{"compound": "BaSrTa2O6", "space_group": "P4/mmm", "system": "Cl substituting for O (site 1 of 3), 1 in 24", "method": "r2SCAN", "unit-cell edge length a [Å]": 4.059, "lattice parameter c [Å]": 8.355, "mean dopant–neighbour distance over the 2 closest atoms [Å]": 2.337, "ΔV/V (per-atom volumes) [%]": 2.767}
{"compound": "TaRu3", "space_group": "Pm-3m", "system": "(111)-oriented surface, d_slab = 4.5 Å", "method": "r2SCAN", "surface energy σ [J/m2]": 2.42}
{"compound": "ordered Cd0.2Zn0.8Se", "space_group": "R3m", "system": "(11-20)-oriented surface, d_slab = 8.2 Å", "method": "PBE", "surface energy σ [J/m2]": 0.27}
{"compound": "NaBS2", "space_group": "P2_1/c", "system": "(110)-oriented surface, d_slab = 8.5 Å", "method": "LDA", "VBM depth below vacuum [eV]": 5.18}
{"compound": "SrLaGaO4", "space_group": "I4mm", "method": "PBEsol", "unit-cell edge length a [Å]": 3.840, "lattice parameter c [Å]": 12.48}
{"compound": "ordered Hf0.8Ti0.2C", "space_group": "C2/m", "system": "Mn at the Hf position (site 2 of 2), 1/12 substitution", "method": "MACE-MPA-0 (machine-learned potential)", "substitution energy [eV]": 3.56}
{"compound": "InGaAs2", "space_group": "P3m1", "system": "(11-20) surface, 4.1 Å film", "method": "PBEsol", "calculated band gap [eV]": 1.74, "measured": "Ga0.5In0.5As (alloy, F-43m): band gap 0.72 eV (polycrystal, 300 K, direct, n = 5e16 to 2.5e18 cm-3, photoconductivity)"}
{"compound": "CoPtGeSi", "space_group": "Pmn2_1", "system": "(100)-oriented surface, d_slab = 8.7 Å", "method": "r2SCAN", "density of states within about 0.2 eV of the Fermi energy [states/eV per atom]": 0.519}